First-principles data

We ran DFT-HSE06 on Na5CuO2S (space group P4/mmm) and found that its calculated least direct gap is 3.41 eV.

When Li2Fe2(SO4)2F3 (space group P1) is calculated with r2SCAN+U, the volume is 12.5 Å³ per atom.